Computed values

[r2SCAN] B at the Σ11 (113)[1-10] symmetric tilt grain boundary in fcc Cu, interstitial, 1.18 solute atoms per nm²: closest B-Cu approach = 2.02 Å, Bader charge of the B solute = -0.34 e, additional expansion perpendicular to the boundary plane vs. the clean boundary = 0.05 Å